Simulation summary

Crystal	System	Functional	Remark	Result
Pca2_1 ZrO2 (001) slab in vacuum (6 cation layers)	polar axis c, with 1 × (Cl⁻ added on the positive face and H⁺ added on the negative face) per 27 Å² cell	LDA on r²SCAN+rVV10 geometries	not checked against measurements	γ_surf (mean of both faces, relative to the crystal and free HCl at 0 K) 1.2 J m⁻²; ΔE vs. bulk m-phase (P21/c) and free HCl at 0 K 362.4 meV per cation; E(parent bulk) − E(monoclinic P21/c bulk) 40.1 meV per cation
brookite TiO2(001) (Pbca, free-standing slab, 6 cation layers)	indexed on a 9.2 × 5.4 × 5.1 Å cell, with 2 NH3 taken up on each face per 50 Å² cell	r²SCAN+rVV10	not checked against measurements	γ_surf (mean of both faces, relative to the crystal and free NH3 at 0 K) 0.6 J m⁻²